DFT results

wurtzite GaN in #186, hydrogen interstitial next to iron at the gallium position, M_tot = 5 μ_B at q = +1, M_tot = 4 μ_B at q = 0, metastable state at q = +1; HSE06 (remark: the carrier changes its orbital on the way; one vibration describes it poorly; such barriers missed their lab check, and real ones can be far lower); Marcus-theory energy barrier to electron capture, initial charge +1 0.36 eV; classical activation energy for hole capture at charge 0, from the CC diagram 0.26 eV; ΔEb for h⁺ capture (Marcus), initial charge state 0 0.00 eV
BaF2 (111), ligand transfer F* + Hacac → acac* + HF, which hands acac to a top Ba atom (originally bonded to 7 F), simulation cell with a 1.48 nm² cross-section parallel to the surface; ωB97M-V//r2SCAN+rVV10 (remark: not checked against measurements); reactant adsorption energy before reaction (negative means binding) -0.88 eV; ΔE (separated reactants → separated products) 0.16 eV; ΔE from separated reactants to adsorbed products, prior to desorption -0.55 eV; E_des(product) 0.71 eV
cleavage of the Si-C bond in SiF3-C2H5 by aqueous HF2⁻, a cluster model for as-deposited and plasma-treated low-k dielectrics, 3 additional explicit H₂O, etchant at 1 mol L⁻¹, associative reaction path; LC-ωPBE-D3(BJ)/SMD//B3LYP-D4 (remark: this method missed its lab check); free energy of activation ΔG_act (25 °C, max. rise from reactants or any prior minimum) 121.0 kJ/mol; log10 of the Eyring rate constant per bond (s⁻¹) at 25 °C and 1 M etchant -8.4
supported Mn_6 cluster on bare InP(110), most favorable stacked or standing-up configuration; r2SCAN+rVV10; shortest intracluster Mn–Mn distance 2.59 Å; nearest-neighbor distance to a surface P atom 2.39 Å; Bader charge transfer from the cluster to the support (positive when the cluster loses electrons) 3.00 e; Hirshfeld net spin population N↑ − N↓ of the cluster 0.2 μB; adhesion energy of the cluster to the support, without cluster relaxation energy (positive = attractive) 10.95 eV
interstitial H near the SiO2/GaN(1-100) interface, within amorphous SiO2, 2.1 Å off interface 1, attached to 1 O in charge state q = +1, to 1 Ga in charge state q = -1; HSE06 (remark: one site in one model; the H stays a proton, with its electrons on the stack's own atoms); total spin magnetization in charge state 0 1 μB; shortest bond length of the H atom, to O, charge state 0 0.965 Å; intrinsic atomic orbital (IAO) partial charge of H in charge state 0 0.39 e; largest Hirshfeld-projected spin on any one atom, an Ga atom, charge state 0 0.50 μB
Al4Sb3As in P-43m, N on As's site, an ordered alloy, with the pure elements as reservoirs; HSE06 (remark: not checked against measurements); formation energy with the Fermi level at midgap 1.12 eV; stable charge state q at midgap EF 0.00 e; energy of formation for net charge 0 with the electron chemical potential at the VBM 1.12 eV
polar orthorhombic HfO2 in #29, hydrogen interstitial next to zirconium at the hafnium position, charge +1, C1 symmetry, local vibrational mode: the 2nd highest of 3, a bend or wag of H across its bond to O; r2SCAN; vibrational frequency in the harmonic approximation 971 cm^-1; harmonic frequency ω with an O atom 0.97 Å away from the defect's H labeled as ¹⁸O instead of ¹⁶O 969 cm^-1
Al(C2H5)2Cp adsorbed on Al/Cu-terminated η2-CuAl(001) (axes b < c < a); rev-vdW-DF2 (remark: this method missed its lab check on binding energies; an adsorbate's ring lies on the surface, and has nearly left its metal); harmonic free energy of adsorption at 10 Pa and 200 °C -0.07 eV; harmonic free energy of adsorption at 10 Pa and 300 °C 0.26 eV; harmonic free energy of adsorption at 10 Pa and 400 °C 0.58 eV
MgO(111) (hydroxylated, bridging OH: 13.1 nm⁻²), W atom (bonded to 6 F, and to O of the surface) of intact adsorbed WF6, surface coverage 1.09 nm⁻²; HSE06 ΔSCF on r2SCAN+rVV10 geometries (remark: not checked against measurements; at best metastable, as a reacted form is lower; a bond of the surface opens; less sure, as electrons probably drifted into a level that the hole pulls down; less sure for a transition metal in a compound); XPS chemical shift of W 4f7/2 vs. W bonded to 6 F in WF6(g) -6.45 eV
4-layer WSe2 structure ordered AbA, BaB, AbA, BaB from bottom to top, stacking written from the bottom layer up, anion sites capitalized; rev-vdW-DF2 (remark: not checked against measurements; sensitive to the choice of valence shells); per-interface interlayer cohesive energy 23.08 meV/Å^2
reaction Ni(EtCp)2* → Ni(EtCp)* + (EtCp)* on Ni/Si-terminated NiSi(111) precovered with 3.9 I per nm², 1.54 nm² of surface per periodic cell; r2SCAN+rVV10//rev-vdW-DF2 (remark: the same calculation in rev-vdW-DF2 missed its lab check on clean surfaces' barriers; the barrier may be too high, as the path starts above the reactants' lowest state); intrinsic activation energy of the surface step, from the adsorbed reactant 1.25 eV
the reaction HCOOH* → CHOH* + O* on Rh(111) precovered with 1.9 (Cp) per nm², 1.57 nm² cell; optB88-vdW//rev-vdW-DF2 (remark: the same calculation in rev-vdW-DF2 missed its lab check on clean surfaces' barriers; any barrier to entering the layer is left out); ETS relative to the gas-phase reactant 0.18 eV
wurtzite BeO in #186, hydrogen interstitial next to a beryllium vacancy defect, charge -1, Cs symmetry, local vibrational mode: the 3rd highest of 3, a bend or wag of H across its bond to O; r2SCAN (remark: may lie within the host's longitudinal optical band); fraction of the mode's kinetic energy localized on the defect's H atom 0.48; normalized kinetic energy distribution (KED) weight in the mode for a neighboring O atom 1.00 Å away from the defect's H 0.05; inclination to the c axis of the motion of the hydrogen atom in the defect 89 °
H_i defect in amorphous In-Ga-Zn oxide, cation ratio In:Ga:Zn = 2:2:1, mean over samples; HSE06 + transition-state theory with r2SCAN prefactors (remark: a learned potential made the glass; the activation energy is too high, to judge by measurements); lg(D / cm² s⁻¹) at 100 °C for q = +1 -17.5; lg(D / cm² s⁻¹) at 200 °C for q = +1 -14.1; lg(D / cm² s⁻¹) at 300 °C for q = +1 -11.9; lg(D / cm² s⁻¹) at 400 °C for q = +1 -10.4
amorphous In-Zn oxide (In:Zn = 5:1), O atom (bonded to 4 In; 2.99 Å from the defect) (the higher in shift of 2 such) at an O vacancy with one H 2.8 Å away (charge -1; as H on metal; the missing O was bonded to 2 In and 1 Zn; the metals nearest to the vacant site are In at 1.8 Å, Zn at 1.9 Å, In at 2.5 Å, Zn at 2.7 Å and In at 3.6 Å); r2SCAN (remark: not checked against measurements; a learned potential made the glass; it may ionize in a larger cell; metals trap two of the electrons, and in HSE06 such forms are almost never as stable as charge +1; without the cell's charged background, about 0.2 eV higher per unit of positive charge; with the core hole its sign may differ); O 1s binding energy shift in the initial-state approximation, relative to the O mean in the pristine film -0.28 eV; initial-state chemical shift of the O 1s XPS binding energy from the same atom's defect-free value -0.11 eV
a-In–Ga–Zn–O with cation ratio In:Ga:Zn = 3:1:1, O atom (bonded to 2 In and 1 Ga; 2.80 Å from the defect) at an O vacancy with one H 2.1 Å away (charge -1; as H on metal; the missing O was bonded to 1 In and 3 Zn; the metals nearest to the vacant site are Zn at 1.6 Å, Zn at 1.9 Å, In at 2.0 Å, Zn at 2.7 Å and Zn at 3.3 Å); LAK on r2SCAN geometries (remark: such values missed their lab check; a learned potential made the glass; it may ionize in a larger cell; metals trap two of the electrons, and in HSE06 such forms are almost never as stable as charge +1); ¹⁷O quadrupolar coupling constant C_Q 2.85 MHz
amorphous In2O3, In atom (neighbours O at 2.06, 2.12, 2.19, 2.20 and 2.20 Å; nearest metal In at 3.24 Å), defect-free, quenched sample 6; r2SCAN (remark: not checked against measurements; a learned potential made the glass); In 1s binding energy shift in the initial-state approximation, relative to the In mean in the pristine film 0.19 eV
SiH3CH3 on CoSi(100) (Co/Si termination) precovered by N,N′-dimethylacetamidinate at 3.2 per nm², 1.56 nm² cell, Me-amd: N,N'-dimethylacetamidinate; rev-vdW-DF2 (remark: this method missed its lab check on clean surfaces; it may split as it lands; the layer has a lower arrangement that the search missed; the clean surface's cell may differ in width); coverage-induced change in adsorption energy from the clean surface (positive if weaker) 0.66 eV
(0001) face of ruthenium with 25% of its hcp hollows filled by oxygen in a 2×2 superstructure, C atom (bonded to 3 H and C; one of 8 alike) of intact adsorbed Hf(NEt2)4, surface coverage 0.57 nm⁻²; r2SCAN ΔSCF on r2SCAN+rVV10 geometries (remark: its lab check passed, but had no case like this; the hole is probably overscreened in this small cell; a charge-transfer final state, so the main line may lie higher); binding energy of the C 1s photoemission line (zero at the Fermi level, calibrated using one measured line) 284.92 eV
a Ga dangling bond (backed by three N) with added F near the interface of Si3N4 on the polar faces of Al0.25Ga0.75N, 0.6 Å into the Al0.25Ga0.75N from interface 1, the metal face, (0001), of Al0.25Ga0.75N against Si3N4; HISS (remark: one site in one model; the site was built around H, so may be tight; a lower structure may be missing; the passivant also bonds to other atoms; not checked against measurements); F binding energy at fixed charge state q = 0 (free-atom reference, positive = bound) 6.32 eV; BE w.r.t. free F atom (positive = bound, midgap EF in Al0.25Ga0.75N) 5.24 eV
AlN(10-10) slab with each top Al terminated by a single OH and each top N by a single H, surface O atom (bonded to 2 H and Al; donating an H bond to Br, donating an H bond to O; 0.1 Å above the adsorbate-free surface's top heavy atom) beside reacted HBr (split into Br (with no bond to the surface) and H (on O)), surface coverage 1.08 nm⁻²; PBEsol ΔSCF on r2SCAN+rVV10 geometries (remark: its lab check passed, but had no case like this; the surface is metastable, as it has a lower form; other products may be lower); O 1s BE (vs. E_vac of the adsorbate-free surface, one-point calibration to experiment) 538.30 eV
reaction Cu(hfac)(cod)* → Cu(hfac)* + cod* on Al-terminated θ-CuAl2(001) precovered with 21.9 Cu per nm², 1.83 nm² cell, cod: 1,5-cyclooctadiene, hfac: hexafluoroacetylacetonate; harmonic transition-state theory on rev-vdW-DF2 (remark: this method missed its lab check on clean surfaces' barriers; the barrier may be far too high, as the path may not begin at the reactant's lowest pose; counts from the reactant's rearranged layer; the top may be too high, as its layer is in a higher form than the reactant's; the layer is metastable; only an estimate, as no saddle converged; may be too fast, as any rise to the separated fragments isn't counted); log₁₀ of the surface reaction probability per collision from the gas phase at 300 °C 0.0
SiC in #216, N_Si at the C-core Lomer edge dislocation, Burgers vector 1/2⟨110⟩, line along ⟨110⟩, glide plane (001), core structure: 5/7 ring, one defect per 12.3 Å of line; r2SCAN (remark: the crystal between the cell's cores is strongly sheared); dNN(N) at the dislocation core, q = +1 1.46 Å; Loewdin partial charge of the nitrogen atom at the dislocation core, for overall defect charge +1 -0.05 e; distance of the lowest-energy site from the dislocation core centre, charge state +1 2.1 Å; percentage excess in Voronoi volume, in the pristine core, at its preferred site in charge state +1 -6.4 %
Y at the Σ3 (111)[1-10] symmetric tilt grain boundary in bcc Mo, substituting for Mo 2.9 Å from the boundary plane, one solute atom per 0.69 nm²; r2SCAN (remark: this method missed its lab check); segregation energy relative to a substitutional site in bulk Mo (negative = favorable segregation) 0.12 eV